crystal; case; functional; remark; result
an adlayer of acac on Ru(10-15); 1.69 nm² cell, acac: acetylacetonate; RPBE//rev-vdW-DF2; not checked against measurements; "adlayer energy of formation normalized per adsorbate, 0.6 adsorbates per nm², reference gases CH4, H2O and H2 5.13 eV; adlayer energy of formation normalized per adsorbate, 1.2 adsorbates per nm², reference gases CH4, H2O and H2 5.40 eV; adlayer energy of formation normalized per adsorbate, 1.8 adsorbates per nm², reference gases CH4, H2O and H2 5.55 eV; adlayer energy of formation normalized per adsorbate, 2.4 adsorbates per nm², reference gases CH4, H2O and H2 5.68 eV; adlayer energy of formation normalized per adsorbate, 3.0 adsorbates per nm², reference gases CH4, H2O and H2 6.17 eV; adlayer energy of formation normalized per adsorbate, 4.1 adsorbates per nm², reference gases CH4, H2O and H2 6.72 eV"
an adlayer of OH on Rh(211); 1.07 nm² cell; r2SCAN+rVV10//rev-vdW-DF2; the slab's lower magnetic state isn't used; "E_form per adsorbate (mean, 15.9 nm⁻², reference states H2O(g), H2(g)) -0.10 eV; E_form per adsorbate (mean, 16.9 nm⁻², reference states H2O(g), H2(g)) -0.06 eV"
an adlayer of MoCp on Si-terminated hexagonal MoSi2(10-11); 1.07 nm² cell; r2SCAN+rVV10//rev-vdW-DF2; "not checked against measurements; the surface itself rearranges; at best metastable in rev-vdW-DF2"; average formation energy per adsorbate at a coverage of 3.7 nm⁻², relative to bulk Mo and gas-phase CH4 and H2 5.16 eV
an adlayer of CHC on Si-terminated TiSi(210) (axes b < c < a); 0.97 nm² cell; r2SCAN+rVV10//rev-vdW-DF2; "not checked against measurements; the surface itself rearranges; at best metastable in rev-vdW-DF2; lies above a mixture of thinner and denser layers in rev-vdW-DF2"; E_form per adsorbate (mean, 8.2 nm⁻², reference states CH4(g), H2(g)) 3.74 eV
an adlayer of Me-amd on Ni/Si-terminated NiSi(111); 1.16 nm² cell, Me-amd: N,N'-dimethylacetamidinate; RPBE//rev-vdW-DF2; not checked against measurements; "adlayer energy of formation normalized per adsorbate, 0.9 adsorbates per nm², reference gases CH4, NH3 and H2 4.42 eV; adlayer energy of formation normalized per adsorbate, 1.7 adsorbates per nm², reference gases CH4, NH3 and H2 4.57 eV; adlayer energy of formation normalized per adsorbate, 2.6 adsorbates per nm², reference gases CH4, NH3 and H2 4.71 eV; adlayer energy of formation normalized per adsorbate, 3.5 adsorbates per nm², reference gases CH4, NH3 and H2 5.44 eV"
CH3O* on Mo(111); supercell area of 1.2 nm²; RPBE//rev-vdW-DF2; "the surface itself rearranges; a forced packing, past saturation"; adlayer energy of formation normalized per adsorbate, 14.1 adsorbates per nm², reference gases CH4, H2O and H2 1.92 eV
an adlayer of atomic O on Si-terminated C54-TiSi2(111); 1.36 nm² cell; RPBE//rev-vdW-DF2; not checked against measurements; E_form per adsorbate (mean, 0.7 nm⁻², O2(g) reference) -3.10 eV
an adlayer of CH on Si/Ti-terminated Ti5Si3(0001); 1.44 nm² cell; optB88-vdW//rev-vdW-DF2; "not checked against measurements; its magnetic state may differ from rev-vdW-DF2's"; E_form per adsorbate (mean, 2.1 nm⁻², reference states CH4(g), H2(g)) 0.30 eV
an adlayer of Cp on Si-terminated MnP-type RhSi(011) (axes b < a < c); 1.58 nm² cell; rev-vdW-DF2; not checked against measurements; "E_form per adsorbate (mean, 0.6 nm⁻², reference states CH4(g), H2(g)) 5.00 eV; E_form per adsorbate (mean, 1.3 nm⁻², reference states CH4(g), H2(g)) 5.11 eV; E_form per adsorbate (mean, 1.9 nm⁻², reference states CH4(g), H2(g)) 5.15 eV; E_form per adsorbate (mean, 2.5 nm⁻², reference states CH4(g), H2(g)) 5.14 eV; E_form per adsorbate (mean, 3.2 nm⁻², reference states CH4(g), H2(g)) 5.22 eV; E_form per adsorbate (mean, 3.8 nm⁻², reference states CH4(g), H2(g)) 5.31 eV"
an adlayer of Cp on Si-terminated NiSi2(111); 1.54 nm² cell; optB88-vdW//rev-vdW-DF2; not checked against measurements; "E_form per adsorbate (mean, 0.7 nm⁻², reference states CH4(g), H2(g)) 5.11 eV; E_form per adsorbate (mean, 1.3 nm⁻², reference states CH4(g), H2(g)) 5.26 eV; E_form per adsorbate (mean, 2.0 nm⁻², reference states CH4(g), H2(g)) 5.29 eV; E_form per adsorbate (mean, 2.6 nm⁻², reference states CH4(g), H2(g)) 5.31 eV; E_form per adsorbate (mean, 3.9 nm⁻², reference states CH4(g), H2(g)) 5.32 eV; E_form per adsorbate (mean, 5.2 nm⁻², reference states CH4(g), H2(g)) 5.76 eV"
HCOO* on W(110); supercell area of 1.14 nm²; RPBE//rev-vdW-DF2; a forced packing, past saturation; "adlayer energy of formation normalized per adsorbate, 9.7 adsorbates per nm², reference gases H2O, CH4 and H2 1.71 eV; adlayer energy of formation normalized per adsorbate, 10.5 adsorbates per nm², reference gases H2O, CH4 and H2 2.01 eV; adlayer energy of formation normalized per adsorbate, 11.4 adsorbates per nm², reference gases H2O, CH4 and H2 2.40 eV"
adlayer of NiCp on Ni(111); supercell area of 1.32 nm²; r2SCAN+rVV10//rev-vdW-DF2; "not checked against measurements; lies above a mixture of thinner and denser layers in rev-vdW-DF2; its magnetic state may differ from rev-vdW-DF2's"; average formation energy per adsorbate at a coverage of 2.3 nm⁻², relative to bulk Ni and gas-phase CH4 and H2 5.78 eV
CH3C(ads) on Al3Sc(111), mixed Al–Sc termination; supercell area of 1.16 nm²; optB88-vdW//rev-vdW-DF2; not checked against measurements; "E_form per adsorbate (mean, 0.9 nm⁻², reference states CH4(g), H2(g)) 1.93 eV; E_form per adsorbate (mean, 2.6 nm⁻², reference states CH4(g), H2(g)) 1.86 eV; E_form per adsorbate (mean, 3.4 nm⁻², reference states CH4(g), H2(g)) 1.82 eV; E_form per adsorbate (mean, 6.9 nm⁻², reference states CH4(g), H2(g)) 1.82 eV"
an adlayer of NbCp on Si-terminated NbSi2(10-12); 2.05 nm² cell; optB88-vdW//rev-vdW-DF2; "not checked against measurements; the surface itself rearranges; lies above a mixture of thinner and denser layers in rev-vdW-DF2"; average formation energy per adsorbate at a coverage of 4.4 nm⁻², relative to bulk Nb and gas-phase CH4 and H2 4.63 eV
an adlayer of N(CH3)2 on Si-terminated TaSi2(10-12); 1.53 nm² cell; r2SCAN+rVV10//rev-vdW-DF2; "not checked against measurements; the surface itself rearranges"; "adlayer energy of formation normalized per adsorbate, 4.6 adsorbates per nm², reference gases CH4, NH3 and H2 1.26 eV; adlayer energy of formation normalized per adsorbate, 5.2 adsorbates per nm², reference gases CH4, NH3 and H2 1.43 eV; adlayer energy of formation normalized per adsorbate, 5.9 adsorbates per nm², reference gases CH4, NH3 and H2 1.64 eV"
C5H4Et adsorbed on Ir(211); supercell area of 1.82 nm²; rev-vdW-DF2; not checked against measurements; "E_form per adsorbate (mean, 0.5 nm⁻², reference states CH4(g), H2(g)) 4.06 eV; E_form per adsorbate (mean, 1.1 nm⁻², reference states CH4(g), H2(g)) 4.09 eV; E_form per adsorbate (mean, 1.6 nm⁻², reference states CH4(g), H2(g)) 4.21 eV; E_form per adsorbate (mean, 2.2 nm⁻², reference states CH4(g), H2(g)) 4.30 eV; E_form per adsorbate (mean, 2.7 nm⁻², reference states CH4(g), H2(g)) 4.81 eV; E_form per adsorbate (mean, 3.3 nm⁻², reference states CH4(g), H2(g)) 5.22 eV"
adlayer of Cp on Al-terminated θ-CuAl2(001); supercell area of 1.83 nm²; optB88-vdW//rev-vdW-DF2; not checked against measurements; "E_form per adsorbate (mean, 0.5 nm⁻², reference states CH4(g), H2(g)) 4.92 eV; E_form per adsorbate (mean, 1.1 nm⁻², reference states CH4(g), H2(g)) 4.94 eV; E_form per adsorbate (mean, 1.6 nm⁻², reference states CH4(g), H2(g)) 4.93 eV; E_form per adsorbate (mean, 2.2 nm⁻², reference states CH4(g), H2(g)) 4.92 eV; E_form per adsorbate (mean, 2.7 nm⁻², reference states CH4(g), H2(g)) 4.89 eV; E_form per adsorbate (mean, 3.8 nm⁻², reference states CH4(g), H2(g)) 5.26 eV"